Sc4BBr3Cl2 (space group C2/m), (010) surface, 7.2 Å film | TM | electron work function: 2.87 eV